Simulation summary

PtSnZr in F-43m (-3% uniaxial strain along [001]) was studied in PET-OMAD-S (machine-learned potential), where its cell volume per atom equals 20.9 A^3/atom.

LaScSe2 in R-3m was studied in PET-MAD-S 1.6 (machine-learned potential), where its enthalpy of formation equals -2.01 eV/atom.